DFT results

A neutral missing Cu atom (next to 1 Al, 4 Cu and 4 Ti) in AlCu2Ti (space group P4mm) (48-atom supercell, elemental reference states) was studied in SevenNet-l3i5 (machine-learned potential), where its defect formation energy equals 1.12 eV.